Simulation summary

| Crystal | Space group | System | Method | Remark | Result |
|---|---|---|---|---|---|
| H/Ge(111) at a coverage of one H on every top-layer Ge atom | - | etch step (*Ge)SiH3 + H2O(g) → *GeH + SiH3(OH)(g) (H2O breaking the last Si-Ge back bond), cell area 1.25 nm² | HSE06-D3(BJ)//r2SCAN+rVV10 | its k-points omit Γ, so the gap may be too wide | theoretical gap of the thin slab with its surface states (before the step) 1.82 eV; highest occupied level of the slab (before the step, relative to vacuum) -4.87 eV; lowest unoccupied level of the slab (before the step, relative to vacuum) -3.05 eV; theoretical gap of the thin slab with its surface states (at the transition state) 1.78 eV; theoretical gap of the thin slab with its surface states (after the step, with any gaseous product gone) 1.82 eV; highest occupied level of the slab (after the step, with any gaseous product gone, relative to vacuum) -4.87 eV |
| wurtzite AlN with In on 12.5% of the cation sites and La on 12.5% of the cation sites | - | stress-free, one quasi-random Al36In6La6N48 cell, lowest unconstrained path found for polarization reversal in 48 formula units | HSE06 on r2SCAN+rVV10 geometries | - | theoretical band gap (at the transition state) 3.23 eV |
| 4H-SiC | - | Al-Si pair (Al_Si–Si_C), 4H polytype, charge +1, on the Si site with 4 C at 1.88 to 1.89 Å and the C site with 4 Si at 1.89 Å, atom: Si with 3 Si at 2.19 to 2.20 Å and 1 Al at 2.47 Å, part of the defect | DFT-r2SCAN | - | Bader charge of Si (ground state) -1.21 e |
| gas-phase dissociative ionization e⁻ + Mo(NtBu)(NMe2) → Mo(NtBu) + NMe2⁺ (rearranged) + 2 e⁻ | - | - | PBE0-D3(BJ)//ωB97X-D3(BJ) | not checked against measurements; a ground state's spin is unsure | thermochemical threshold energy at 0 K 9.60 eV |
| amorphous ternary oxide containing gallium and zinc in a mole ratio of 2 to 1 | - | O atom (neighbours Ga at 1.84 Å (which has 4 O), Ga at 1.84 Å (4 O), Zn at 2.05 Å (4 O); 2.13 Å from the defect) at an O vacancy (charge +2; the missing O was bonded to 1 Ga and 2 Zn; nearest metals Ga at 1.9 Å, Zn at 2.9 Å, Ga at 2.9 Å, Zn at 3.0 Å and Zn at 3.1 Å), broadening of 1 eV, energy axis shifted so the ZnO peak matches experiment | LAK with a full core hole on r2SCAN geometries | such values missed their lab check; a learned potential made the glass | onset of the O K-edge absorption (where the cross-section reaches 0.25 Mb) 532.37 eV; centroid of the O K-edge absorption (over 528 to 548 eV) 538.82 eV; peak energy of the O K-edge absorption (1st of 4 peaks) 533.8 eV; peak energy of the O K-edge absorption (2nd of 4 peaks) 536.6 eV; peak energy of the O K-edge absorption (3rd of 4 peaks) 540.4 eV; peak energy of the O K-edge absorption (4th of 4 peaks) 545.3 eV |
| amorphous ternary oxide containing indium and gallium in a mole ratio of 1 to 2 | - | O atom (bonded to 3 Ga; 2.76 Å from the defect) at an O vacancy holding one H (charge -1; as H on metal; the missing O was bonded to 3 Ga; nearest metals Ga at 1.9 Å, Ga at 2.1 Å, Ga at 2.4 Å, Ga at 2.7 Å and Ga at 3.4 Å) | DFT-r2SCAN | not checked against measurements; a learned potential made the glass; it may ionize in a larger cell; metals trap two of the electrons, and in HSE06 such forms are almost never as stable as charge +1; without the cell's charged background, about 0.2 eV higher per unit of positive charge; with the core hole its sign may differ | initial-state O 1s binding-energy shift (relative to its element's mean in the defect-free film) 0.32 eV; initial-state O 1s binding-energy shift (relative to the same atom without the defect) -0.01 eV |
| hydroxylated (-111) surface of monoclinic HfO2 with 2.3 terminal and 2.3 bridging OH groups per nm² | - | surface O atom (bonded to 2 Hf, and to Al of the adsorbate; 0.7 Å below the adsorbate-free surface's top heavy atom) beside the adsorbed product of the step O-H* + AlMe3 → O-AlMe2* + CH4, at a coverage of 0.76/nm² | r2SCAN ΔSCF on r2SCAN+rVV10 geometries | its lab check passed, but had no case like this; the product may have lower forms | core-level O 1s binding energy (from the vacuum level of the adsorbate-free surface, calibrated to one measured line) 535.17 eV; core-level O 1s binding-energy shift (relative to the substrate's own line) -0.03 eV; initial-state part of the O 1s shift (relative to the substrate's own line) -0.50 eV; final-state (screening) part of the O 1s shift (relative to the substrate's own line) 0.47 eV |
| θ-Al2O3 | C2/m, no. 12 | H interstitial defect (H_i), spin magnetic moments of 0 and 1 μB in charge states +1 and 0, respectively | DFT-r2SCAN | one charge is never the lowest (negative U); this method missed its lab check | transition level above valence band (+1/0) 4.41 eV; transition level below conduction band (+1/0) 1.16 eV |
| Ga2O3 with an amorphous structure | - | Ga atom (bonded to 4 O; 2.88 Å from the defect) at an O vacancy (charge +2; the missing O was bonded to 3 Ga; nearest metals Ga at 1.9 Å, Ga at 2.2 Å, Ga at 2.9 Å, Ga at 3.0 Å and Ga at 3.2 Å) | HSE06 on r2SCAN geometries | such values missed their lab check; a learned potential made the glass; includes a lasting rearrangement of the glass | quadrupole coupling C_Q of ⁷¹Ga -7.5 MHz |
| Cl adatom on the Si-terminated NbSi2(10-12) surface | - | Cl at 1.0 at./nm², strongest binding site | rev-vdW-DF2 | a host atom moved far off its site | vibrational frequency of Cl in the fixed host (lowest of three modes) 122 cm⁻¹; vibrational frequency of Cl in the fixed host (middle of three modes) 179 cm⁻¹; vibrational frequency of Cl in the fixed host (highest of three modes) 222 cm⁻¹ |
| F on N's site with added H near the interface of Al2O3 on GaN(0001) | - | Al2O3/GaN interface 1, gallium-polar (0001) orientation of the GaN, 0.4 Å into the GaN | DFT-HSE06 | one site in one model; not checked against measurements | binding energy (positive if bound) relative to a free H atom (charge +2 before and after) 1.24 eV; binding energy (positive if bound) relative to a free H atom (charge +1 before and after) 2.90 eV; binding energy (positive if bound) relative to a free H atom (Fermi level at the VBM of GaN) 3.56 eV; binding energy (positive if bound) relative to a free H atom (Fermi level at mid-gap of GaN) 1.95 eV |
| N2H4* → 2 NH2* step on the Rh(211) surface at an EtCp precoverage of 1.7 per nm² | - | supercell area of 1.78 nm² | optB88-vdW//rev-vdW-DF2 | the same calculation in rev-vdW-DF2 missed its lab check on clean surfaces' barriers; the clean surface's cell may differ in width | energy of the transition state less that on the clean surface, both relative to the gas 0.23 eV |
| thermal ALD of Ru on Ru(0001) from Ru(hfac)2(CO)2, then NH3, then H2 | - | doses: 10 Pa for 2 s then 100 Pa for 10 s then 100 Pa for 10 s, with 5 s purges, hfac: hexafluoroacetylacetonate | a mean-field microkinetic model on r2SCAN+rVV10//rev-vdW-DF2 (worse than guessing on published processes) | this model missed its lab check; the model has no sink for the precursor's carbon, so any that stays limits growth | lowest temperature of the ALD window (scanned from 50 to 400 °C) 275 °C |
| attack of aqueous F⁻, accompanied by NH4⁺, on SiO2 (modeled by the Si(OSiH3)(OH)2-OH cluster) with rupture of the Si–O bond | - | 3 more waters included explicitly, 1 mol dm⁻³ etchant with its components already associated, proceeds associatively | LC-ωPBE-D3(BJ)/SMD//B3LYP-D4 | this method missed its lab check; the change with temperature is unreliable | log10 of the Eyring rate per bond in s⁻¹ (80 °C, 1 mol/L of preassociated etchant) 2.1 |
| Ti-doped tetragonal ZrO2 (P42/nmc) with 12.5% of the cation sites substituted | - | film constrained in plane to the (001) net of the polar phase, biaxially strained by 0%, own lowest-energy orientation, alloy modeled by one Zr28Ti4O64 SQS | DFT-PBEsol | the same calculation in r2SCAN+rVV10 missed its lab check; the tetragonal cell has distorted in this method | energy relative to the polar Pca21 film 10.1 meV per formula unit |
| the reaction Si3H8* → SiH3SiHSiH3* + H* on Si-terminated C54-TiSi2(111) precovered with 3.9 (Cp) per nm² | - | 1.82 nm² cell | rev-vdW-DF2 | this method missed its lab check on clean surfaces' barriers; it may split as it lands; the layer has a lower arrangement that the search missed; the surface itself rearranges; the layer rearranges into a higher form than its reference, and a lower one may exist; the barrier may be too low, as DFT didn't follow the whole path | activation barrier from the adsorbed reactant 2.09 eV |